crystal; symmetry; method; remark; result; expt.
FeCuLa2O6; #12; hybrid DFT (HSE06); -; calculated smallest valence-to-conduction band separation at the same k-point 1.87 eV; -
RbBiMgTe3; P21/m; hybrid DFT (HSE06); -; "calculated smallest valence-to-conduction band separation at the same k-point 2.21 eV; calculated fundamental gap including spin–orbit effects 1.19 eV; calculated SOC-corrected minimum direct gap 1.29 eV"; -
C26H22N4O10Zn2; #2; hybrid DFT (HSE06); -; "calculated smallest valence-to-conduction band separation at the same k-point 3.80 eV; calculated fundamental gap including spin–orbit effects 3.80 eV"; -
SrLi2I4; #12; r2SCAN+rVV10; -; "calculated smallest valence-to-conduction band separation at the same k-point 4.63 eV; calculated fundamental gap including spin–orbit effects 4.20 eV"; -
TiDyO3Cl; #12; hybrid DFT (HSE06); 4f levels left out; calculated smallest valence-to-conduction band separation at the same k-point 4.95 eV; -
InHoSrCl6; #163; hybrid DFT (HSE06); 4f levels left out; calculated smallest valence-to-conduction band separation at the same k-point 4.55 eV; -
BiBaO2F; #11; hybrid DFT (HSE06); -; "calculated smallest valence-to-conduction band separation at the same k-point 4.31 eV; calculated fundamental gap including spin–orbit effects 3.83 eV; calculated SOC-corrected minimum direct gap 4.26 eV"; -
Ba2Ge5N8; Pmn21; DFT (r2SCAN); -; calculated smallest valence-to-conduction band separation at the same k-point 2.55 eV; -
Sr6YRhB6O18; #148; GW (G0W0@r2SCAN); -; "calculated smallest valence-to-conduction band separation at the same k-point 4.92 eV; spectral weight of the quasiparticle peak at the VBM 0.77; Z factor at the conduction band edge 0.78; calculated fundamental gap including spin–orbit effects 4.84 eV; calculated SOC-corrected minimum direct gap 4.84 eV"; -
Cu2SrBaS2F2; #99; DFT (r2SCAN); -; calculated smallest valence-to-conduction band separation at the same k-point 2.02 eV; -
NpO2Br2; I4/mmm; r2SCAN+rVV10; -; "calculated smallest valence-to-conduction band separation at the same k-point 1.14 eV; calculated fundamental gap including spin–orbit effects 0.55 eV"; -
TiCe2Rb2Se6; #12; hybrid DFT (HSE06); -; calculated smallest valence-to-conduction band separation at the same k-point 2.12 eV; -
TaYbEu2O6; #12; hybrid DFT (HSE06); -; calculated smallest valence-to-conduction band separation at the same k-point 1.37 eV; -
FrMnVF6; Imma; hybrid DFT (HSE06); -; "calculated smallest valence-to-conduction band separation at the same k-point 3.40 eV; calculated fundamental gap including spin–orbit effects 3.36 eV"; -
zinc sulfide (ZnS); #156; hybrid DFT (HSE06); -; "calculated smallest valence-to-conduction band separation at the same k-point 3.39 eV; calculated fundamental gap including spin–orbit effects 3.37 eV"; "ZnS (phase not stated): band gap 3.6 eV (300 K); ZnS (sphalerite, F-43m): band gap 3.6 eV"
Ti8NaO13; #1; hybrid DFT (HSE06); -; calculated smallest valence-to-conduction band separation at the same k-point 1.60 eV; -
HfInLiCl6; #163; r2SCAN+rVV10; -; "calculated smallest valence-to-conduction band separation at the same k-point 2.95 eV; calculated fundamental gap including spin–orbit effects 2.65 eV"; -
Cu2Sr2AsP; #187; hybrid DFT (HSE06); -; "calculated smallest valence-to-conduction band separation at the same k-point 0.96 eV; calculated fundamental gap including spin–orbit effects 0.37 eV; calculated SOC-corrected minimum direct gap 0.93 eV"; -
RbLaSe4; P4/nbm; hybrid DFT (HSE06); -; "calculated smallest valence-to-conduction band separation at the same k-point 2.25 eV; calculated fundamental gap including spin–orbit effects 1.58 eV"; -
Zn2MnAs2O8; #2; r2SCAN+U; -; calculated smallest valence-to-conduction band separation at the same k-point 1.97 eV; -
copper oxysulfate (Cu2O(SO4)); #12; hybrid DFT (HSE06); -; calculated smallest valence-to-conduction band separation at the same k-point 3.50 eV; -
VTiO4; #31; hybrid DFT (HSE06); -; calculated smallest valence-to-conduction band separation at the same k-point 2.82 eV; -
PbPuB2O6; #148; hybrid DFT (HSE06); -; calculated smallest valence-to-conduction band separation at the same k-point 2.71 eV; -
Cr2KRb3Cl9; #164; hybrid DFT (HSE06); -; calculated smallest valence-to-conduction band separation at the same k-point 0.55 eV; -
Rb2SiOSe2; C2/m; hybrid DFT (HSE06); -; "calculated smallest valence-to-conduction band separation at the same k-point 3.93 eV; calculated fundamental gap including spin–orbit effects 3.74 eV"; -
PuCa2LiO6; #14; DFT (r2SCAN); -; "calculated smallest valence-to-conduction band separation at the same k-point 2.14 eV; calculated fundamental gap including spin–orbit effects 1.54 eV"; -
TbNaSe2; #166; GW (G0W0@r2SCAN); 4f levels left out; "calculated smallest valence-to-conduction band separation at the same k-point 4.31 eV; spectral weight of the quasiparticle peak at the VBM 0.78; Z factor at the conduction band edge 0.80"; -
cubanite (Fe2CuS3); #62; hybrid DFT (HSE06); -; calculated smallest valence-to-conduction band separation at the same k-point 1.98 eV; -
ordered SnTe0.8S0.2; #160; hybrid DFT (HSE06); -; "calculated smallest valence-to-conduction band separation at the same k-point 0.18 eV; calculated fundamental gap including spin–orbit effects 0.00 eV"; -
NpTl2GeSe4; #10; hybrid DFT (HSE06); -; calculated smallest valence-to-conduction band separation at the same k-point 1.24 eV; -
Nb5YK2O15; #127; hybrid DFT (HSE06); -; "calculated smallest valence-to-conduction band separation at the same k-point 3.65 eV; calculated fundamental gap including spin–orbit effects 3.29 eV"; -
Ba4Mn3CmO12; C2/m; hybrid DFT (HSE06); -; "calculated smallest valence-to-conduction band separation at the same k-point 1.62 eV; calculated fundamental gap including spin–orbit effects 1.62 eV"; -